Calculated properties

With PBEsol + Kubo-Greenwood, we obtain for randomly placed interstitial C atoms in Mo (space group Im-3m) (12.0 per 100 lattice sites, atoms at rest, averaged over directions) (remark: not checked against measurements) a ρ_res of 56.4 μΩ-cm and a specific residual resistivity of the defects ρ0/c of 4.7 μΩ cm per % of sites.